DFT results

[PBEsol] WGeSn in C2/m, (100) surface, 13.0 Å film: electronic density of states near the Fermi level (within about 0.2 eV) = 0.647 states/eV per atom
[PBE] NZr in P63/mmc, No. 194: electronic density of states near the Fermi level (within about 0.2 eV) = 0.264 states/eV per atom
[LDA] NbSeTe in P63mc, No. 186: electronic density of states near the Fermi level (within about 0.2 eV) = 1.015 states/eV per atom
[PBE] As2Ni, (111) thin film, about 10 Å thick, with antimony in place of the outermost arsenic: electronic density of states near the Fermi level (within about 0.2 eV) = 0.642 states/eV per atom
[BLYP] MnPtSb (110) surface in F-43m, No. 216, t_film = 4.4 Å: electronic density of states near the Fermi level (within about 0.2 eV) = 0.670 states/eV per atom, spin polarization ratio near the Fermi energy = 54.04 %, largest local magnetic moment (spin contribution) = 4.067 μ_B
[PBEsol] CV2 (10-10) surface in P-3m1, No. 164, t_film = 9.9 Å: electronic density of states near the Fermi level (within about 0.2 eV) = 0.868 states/eV per atom
[revPBE] Au: electronic density of states near the Fermi level (within about 0.2 eV) = 0.287 states/eV per atom, average band velocity magnitude at EF = 13.64 10⁵ m/s
[PBE] FeKSe2 in C2/c, No. 15 (remark: not the ground state): electronic density of states near the Fermi level (within about 0.2 eV) = 0.437 states/eV per atom, spin polarization ratio near the Fermi energy = 51.33 %, largest local magnetic moment (spin contribution) = 2.460 μ_B; vs experimental value: ordered moment = 3 μB (for Fe, moment perpendicular to chain)
[PBE] Co2Fe, (0001) thin film, slab thickness ca. 12 Å, Miller indices {111} referred to the underlying cubic lattice: electronic density of states near the Fermi level (within about 0.2 eV) = 1.257 states/eV per atom, spin polarization ratio near the Fermi energy = -60.63 %, largest local magnetic moment (spin contribution) = 2.427 μ_B
[r2SCAN] CN3Zr4 (010) surface in C2/m, No. 12, t_film = 6.4 Å: electronic density of states near the Fermi level (within about 0.2 eV) = 0.597 states/eV per atom
[LDA] ordered Zr0.5Ti0.5Si (010) surface in Pmc21, No. 26, t_film = 10.3 Å: electronic density of states near the Fermi level (within about 0.2 eV) = 0.719 states/eV per atom
[PBE] W (110) surface, t_film = 6.8 Å: electronic density of states near the Fermi level (within about 0.2 eV) = 0.908 states/eV per atom